Simulation summary

crystal, symmetry, case, theory, remark, result, experimental value
Ga3NSb2, I-4m2, "(100) slab, 3.9 Å film", MACE-MPA-0 (machine-learned potential), -, E_surf 0.29 J m-2, -
aluminum antimonide, -, "(110) film, about 9 Å thick, with As for the outermost Sb", SCAN, -, E_vac − E_VBM 5.21 eV, -
BN, P-6m2, "neutral B vacancy (site 2 of 2), 48-atom cell, N-rich", DFT (LDA), doubtful: it includes the strain energy of another functional's geometry, energy of formation 7.15 eV, -
CoNiB2, Pmn21, "(100) slab, 5.9 Å film", DFT (LDA), doubtful: it includes the strain energy of another functional's geometry, E_surf 3.42 J m-2, -
Nb2O5, Pmmn, "(010) surface, 12.9 Å film", DFT-PBE, -, E_vac − E_VBM 5.75 eV, Nb2O5 (phase not stated): ionisation energy = 7.79 eV
aluminium arsenate, I-4, -, DFT-PBEsol, doubtful, hole effective mass (harmonic mean over directions) 6.064 mₑ, -
Al5SbPAs3, Cm, -, PET-MAD-S 1.6 (machine-learned potential), -, bulk modulus B0 65 GPa, -
Na2BrCl, P4/mmm, "(110) slab, 11.5 Å film", PBE+D3(BJ), -, electron affinity χ 1.89 eV, -
MgAl5, -, "(010) film, about 7 Å thick ({110} on the underlying cubic axes), with In for the outermost Al", DFT (LDA), -, electronic density of states near the Fermi level (within about 0.2 eV) 0.421 states/eV per atom, -
Li4CaMgSi2, R3m, -, DFT-PBEsol, without LO-TO splitting, highest Γ-point phonon frequency 402 1/cm, -
LiGaAsI, R3m, "neutral V_As defect, 28-atom cell, from the pure elements", SevenNet-l3i5 (machine-learned potential), -, energy of formation 2.34 eV, -
Fe3Co2Pd, Cmmm, -, EAM (force field), doubtful: it relaxed to a cell whose proportions differ from the given one's by over 8%, lowest zone-center optical phonon frequency (negative if imaginary) 69.71 1/cm, -
NaGaSe2, I4/mcm, "(101) surface, 4.9 Å film", PBE0@PBE, -, electron affinity χ 1.97 eV, -
TaNbMo2Al12, Pmmm, -, MACE-MPA-0 (machine-learned potential), -, bulk modulus B0 159 GPa, -
CaMgGe4O10, P1, -, MACE-MPA-0 (machine-learned potential), -, G_VRH 70.05 GPa; modulus of elasticity (Hill average) 178.1 GPa; ω_max(Γ) of the simulation cell 795.3 1/cm; ν (Hill average) 0.271; longitudinal sound velocity vl (polycrystalline) 6.901 km/s; polycrystalline transverse sound velocity 3.865 km/s, -
In2PAs, P-4m2, -, GFN1-xTB (tight binding), -, average volume per atom 27.2 Å³ per atom, -